compound; symmetry; system; theory; largest magnetic moment on any atom calculated with PBEsol+U+V [μ_B]
MnNbO4; I41md; element: Mn; PBEsol+U+V (U and V by linear response); 3.49
alpha-Fe2O3; R-3c; element: Fe; PBEsol+U+V (U and V by linear response); 3.83
FeMoO3; C2/m; element: Mo; PBEsol+U+V (U and V by linear response); 3.66
Cu2ZnMnIn2O6; Pm; element: Mn; PBEsol+U+V (U and V by linear response); 4.02
Sr2MgRhO6; I4/m; element: Rh; PBEsol+U+V (U and V by linear response); 1.18